{"formula": "Hf₂TlC MAX phase", "xc": "HSE", "computed electronic band gap [eV]": 0.00}
{"formula": "SnPtS₂Se₂", "case": "neutral vacant Sn site (Va_Sn) in a sheet, supercell size: 36 atoms", "xc": "HISS+SOC", "remark": "doubtful", "ionisation energy [eV]": 6.01}
{"formula": "Mo2VReTe8", "sg": "Pmm2", "case": "Br substituting for Te (next to 2 Mo and 1 Re), 12.5% Br", "xc": "r²SCAN", "density of states N(E) averaged over approximately E_F ± 0.4 eV [states/eV per atom]": 0.342, "spin polarization near the Fermi level [%]": -20.98, "maximum site-projected spin moment [μB]": 1.238}
{"formula": "LaAuIn5", "sg": "P4/mmm", "xc": "r²SCAN", "density of states N(E) averaged over approximately E_F ± 0.4 eV [states/eV per atom]": 0.418}
{"formula": "ordered MoS₁.₅Te₀.₅", "sg": "P2/m", "case": "free-standing 2D crystal, number of layers: 1", "xc": "PET-OMat-S+D3(BJ) (machine-learned potential)", "cleavage energy E_cl [J m-2]": 0.54}
{"formula": "Ni₂AlP", "sg": "P2₁/c", "case": "(010) facet, 5.4 Å thick film", "xc": "HISS", "remark": "doubtful: it includes the strain energy of another functional's geometry", "specific surface energy [J m-2]": 1.59}
{"formula": "Sc6Ru5Ge", "sg": "Immm", "case": "(001) surface, 13.5 Å film", "xc": "GGA-PBEsol", "specific surface energy [J m-2]": 2.21}
{"formula": "BaCaPb", "sg": "P4/nmm", "xc": "GGA-PBEsol", "remark": "without LO-TO splitting", "highest optical phonon frequency at Γ [cm⁻¹]": 188}
{"formula": "Sc2Pt3Al", "sg": "R-3m", "case": "Hf substituting for Sc, 12.5% Hf", "xc": "r²SCAN", "cell parameter a [angstrom]": 5.394, "c [angstrom]": 12.06, "avg. dopant–NN distance (16 neighbors) [angstrom]": 3.103, "lattice volume change on a per-atom basis [%]": -0.055}
{"formula": "ZrNiCuAl", "sg": "P-6m2", "case": "(11-20) surface, 10.3 Å film", "xc": "MACE-MPA-0 (machine-learned potential)", "specific surface energy [J m-2]": 1.77}
{"formula": "ordered Sn₀.₁₂₅Ge₀.₈₇₅", "sg": "P-4m2", "case": "neutral vacant Sn site (Va_Sn), supercell size: 32 atoms", "xc": "GFN1-xTB (tight binding)", "computed electronic gap between occupied and empty levels [eV]": 0.000}
{"formula": "MgSnGe2O6", "sg": "R3", "case": "sheet, 3 layers", "xc": "GGA-PBEsol", "remark": "doubtful", "ionisation energy [eV]": 5.84}